Computed values

Q: What does DFT (PBEsol) give for Sc2TaNbO8 [P2] (-1.5% uniaxial strain along [001])?
A: The volume is 11.5 A^3/atom.

Q: What does DFT (PBE) give for BiInGa2O6 [R-3] (R-3 order with 0% unlike pairs)?
A: The mass density is 6.785 g/cm^3, the mean nearest-neighbour (NN) spacing is 2.017 Å, the length of lattice vector a is 5.268 Å and the cell length c is 34.17 Å.

Q: What does SevenNet-0 (machine-learned potential) give for Ca3PbF8 [Pm-3m]?
A: The isotropic shear modulus μ (Hill approximation) is 30.29 GPa, the Young's modulus (Voigt–Reuss–Hill average) is 79.99 GPa, the elastic stiffness constant C11 is 132.1 GPa, the elastic stiffness constant C12 is 45.19 GPa, the elastic stiffness constant C44 is 23.72 GPa and the Poisson's ratio (Hill) is 0.320.

Q: What does DFT (PBE) give for ScSbGe2Te2 [P4mm] (+1% biaxial strain in the (001) plane)?
A: The calculated Eg is 0.00 eV.

Task: estimate the DFT (PBE) result for ZrW3O8 [P-4m2].
Answer: volume 12.1 A^3/atom

Task: estimate the r2SCAN+D3(BJ) result for FeO4 [C2/c].
Answer: mass density 3.140 g/cm^3, mean nearest-neighbour (NN) spacing 1.592 Å, length of lattice vector a 8.762 Å, b 4.121 Å, cell length c 7.861 Å and conventional-cell β 116.7 deg

Q: What does r2SCAN meta-GGA give for WVO4 [P21/c] (spins alternating (001) planes)?
A: The electronic DOS in a window of about ±0.4 eV centered on the Fermi energy is 0.424 states/eV per atom and the largest local magnetic moment (spin contribution) is 1.834 Bohr magnetons.

Q: What does r2SCAN+rVV10 give for Sc2V2IrCu [P4/mmm] (remark: doubtful: it includes the strain energy of another functional's geometry)?
A: The formation energy is -0.17 eV per atom.

Q: What does HSE03 give for YBiCr2O6 [R3] (+3.6% biaxial strain in the (0001) plane)?
A: The calculated Eg is 2.54 eV.

Task: estimate the DFT (PBEsol) result for Zn3S2Se [P31m].
Answer: directionally averaged hole effective mass (harmonic mean) 0.355 m0

In experiments on HfO2 (amorphous) at ambient pressure, the band gap is 5.7 eV (electron energy loss spectroscopy).
Task: estimate the WC result for HfO2 [P6422] (at 2 GPa).
Answer: calculated Eg 4.59 eV

Task: estimate the MACE-MPA-0 (machine-learned potential) result for NaAgSe [P4/nmm] (+0.75% biaxial strain in the (001) plane).
Answer: volume 22.5 A^3/atom